Computed values

HSE06@PBE predicts that MgZnSnSiO₆ in R3, No. 146 ((1,1) superlattice) has a calculated band gap of 4.46 eV. DFT-LDA gives a sheet of MoTe2 an ionisation energy of 5.09 eV.